Simulation summary

According to r²SCAN+rVV10, HgBe3O4 (Pna21) has an enthalpy of formation of -2.14 eV atom⁻¹.